Task: estimate the ωB97M-V/SMD//B3LYP-D4 with no outer waters result for [Fe(C5H7O2)(OH)(H2O)2]⁰(aq) (distorted trigonal bipyramidal, quintet, ligand bound by 2 carbonyl O; ligand, in any protonation state: acetylacetonate).
Answer: HOMO eigenvalue -8.032 eV, LUMO eigenvalue (state may have diffuse character) 0.632 eV, implicit solvation energy -132.0 kJ/mol and electric dipole moment (μ) 8.39 D

Task: estimate the ωB97M-V/SMD//B3LYP-D4 with no outer waters result for [TiCl(OH)(H2O)4]⁺(aq) (octahedral, doublet).
Answer: HOMO eigenvalue -8.538 eV, LUMO eigenvalue (state may have diffuse character) 0.395 eV, implicit solvation energy -415.0 kJ/mol and molecular dipole moment referenced to the center of mass 16.57 D

Q: What does ωB97M-V/SMD//B3LYP-D4 with no outer waters give for [AsO2(C6H4O2)]3− in water (trigonal pyramidal, singlet, ligand bound by 1 phenolic O; ligand, in any protonation state: catecholate)?
A: The HOMO eigenvalue is -6.753 eV, the LUMO eigenvalue (state may have diffuse character) is 1.422 eV, the implicit solvation energy is -1783.9 kJ/mol and the molecular dipole moment referenced to the center of mass is 12.32 D.

Q: What does ωB97M-V/SMD//B3LYP-D4 with no outer waters give for aqueous [Ni(C2H4NO2)3]⁻ (octahedral, triplet, ligand bound by 3 amine N and 3 carboxyl O; ligand, in any protonation state: glycinate)?
A: The HOMO eigenvalue is -8.781 eV, the LUMO eigenvalue (state may have diffuse character) is 0.910 eV, the implicit solvation energy is -376.0 kJ/mol and the molecular dipole moment referenced to the center of mass is 13.81 D.